First-principles data

GW (G0W0 from HSE06) predicts that GeSi2 (P-3m1, no. 164) has a calculated smallest direct gap of 2.163 eV.

PBE0 gives Zr3SnO8 (P-43m) a calculated smallest direct gap of 6.592 eV.